{"compound": "sulfur occupying one tungsten site in a single layer of 2H-WS2 in vacuum with both in-plane lattice constants expanded by 4%", "method": "DFT-HSE06", "remark": "a charge is only barely stable; such values missed their lab check", "E(0/-) - E_VBM [eV]": 1.33, "E_CBM - E(0/-) [eV]": 0.05, "absolute (0/-1) transition level (vacuum level = 0) [eV]": -4.56}